First-principles data

Crystal & Symmetry & Theory & Result \\
\hline
CuAgHPS4 & P1 & DFT (PBEsol) & shear modulus (Hill average) 19.57 GPa; Young's modulus (Hill average) 50.20 GPa; highest zone-centre vibration of the computed cell 2323 cm⁻¹; energy of mixing from Ag2HPS4 and Cu2HPS4 in the P1 structure 1.469 meV/atom; Poisson's ratio (Hill average) 0.283; longitudinal speed of sound in a polycrystal 4.061 km/s \\
InAl2NP2 & Imm2 & SevenNet-0 (machine-learned potential) & shear modulus (Hill average) 31.88 GPa; Young's modulus (Hill average) 85.37 GPa; Poisson's ratio (Hill average) 0.339; Vickers hardness (empirical estimate) 4.813 GPa; longitudinal speed of sound in a polycrystal 6.019 km/s; transverse speed of sound in a polycrystal 2.970 km/s \\
YCuSTe & P21/c & DFT (r2SCAN) & shear modulus (Hill average) 29.01 GPa; Young's modulus (Hill average) 75.92 GPa; Poisson's ratio (Hill average) 0.309; longitudinal speed of sound in a polycrystal 4.193 km/s; transverse speed of sound in a polycrystal 2.206 km/s; elastic Debye temperature 263.2 K \\
potassium hexafluoroiridate(V) & R-3m & SevenNet-0 (machine-learned potential) & shear modulus (Hill average) 3.37 GPa; Young's modulus (Hill average) 9.46 GPa; elastic constant C11 19.34 GPa; elastic constant C12 16.25 GPa; elastic constant C13 10.79 GPa; elastic constant C33 36.40 GPa \\
HfCo2B2 & I4/mmm & SevenNet-0 (machine-learned potential) & shear modulus (Hill average) 78.47 GPa; Young's modulus (Hill average) 214.5 GPa; elastic constant C11 315.1 GPa; elastic constant C12 224.6 GPa; elastic constant C13 231.4 GPa; elastic constant C33 442.5 GPa \\
Rh2ZnSn4 & R-3m & PET-OMat-S (machine-learned potential) & shear modulus (Hill average) 20.47 GPa; Young's modulus (Hill average) 56.76 GPa; elastic constant C11 104.2 GPa; elastic constant C12 75.38 GPa; elastic constant C13 61.09 GPa; elastic constant C33 147.7 GPa \\
ordered In0.125Ga0.875Sb & Fmm2 & DFT (PBEsol) & shear modulus (Hill average) 28.60 GPa; Young's modulus (Hill average) 72.02 GPa; Poisson's ratio (Hill average) 0.259; Vickers hardness (empirical estimate) 4.319 GPa \\
Sn3TeSeS2 & P-1 & PET-OMat-S (machine-learned potential) & shear modulus (Hill average) 10.30 GPa; Young's modulus (Hill average) 26.62 GPa; highest zone-centre vibration of the computed cell 223.0 cm⁻¹; energy of mixing from Sn3Te2S2 and Sn3Se2S2 in the C2/m structure 6.418 meV/atom; Poisson's ratio (Hill average) 0.292; longitudinal speed of sound in a polycrystal 2.637 km/s \\
Mo5Ag & P2/m & EAM (force field) & shear modulus (Hill average) 99.10 GPa; Young's modulus (Hill average) 256.2 GPa; Poisson's ratio (Hill average) 0.292; longitudinal speed of sound in a polycrystal 5.788 km/s; transverse speed of sound in a polycrystal 3.135 km/s; elastic Debye temperature 412.2 K \\
LaRhSn3 & I4mm & PET-MAD-S 1.6 (machine-learned potential) & shear modulus (Hill average) 21.23 GPa; Young's modulus (Hill average) 57.97 GPa; elastic constant C11 102.0 GPa; elastic constant C12 54.43 GPa; elastic constant C13 55.99 GPa; elastic constant C33 109.7 GPa \\
ordered Zn0.25Hg0.75Te & Pmn21 & Stillinger-Weber (force field) & shear modulus (Hill average) 15.60 GPa; Young's modulus (Hill average) 41.91 GPa; highest zone-centre vibration of the computed cell 251.1 cm⁻¹; Poisson's ratio (Hill average) 0.343; longitudinal speed of sound in a polycrystal 2.938 km/s; transverse speed of sound in a polycrystal 1.436 km/s \\
Cr2CoNi5 & I4/mmm & MEAM (force field) & shear modulus (Hill average) 78.58 GPa; Young's modulus (Hill average) 208.3 GPa; highest zone-centre vibration of the computed cell 277.7 cm⁻¹; energy of mixing from CrNi3 and CrCo3 in the Pm-3m structure -3.021 meV/atom; Poisson's ratio (Hill average) 0.325; longitudinal speed of sound in a polycrystal 5.968 km/s \\